DFT results

surface reaction Al(CH3)3Br_ads → Al(CH3)2Br_ads + CH3_ads over Mo(321) | optB88-vdW//rev-vdW-DF2 (remark: the same calculation in rev-vdW-DF2 missed its lab check; the saddle is mainly another motion than the bond's breaking) | activation barrier from the adsorbed reactant: 0.22 eV
decomposition of surface-bound CH3CNCH3 to surface-bound CH3NCCH2 and hydrogen adatom on Ru(10-11) | r2SCAN+rVV10//rev-vdW-DF2 (remark: the same calculation in rev-vdW-DF2 missed its lab check) | activation barrier from the adsorbed reactant: 0.39 eV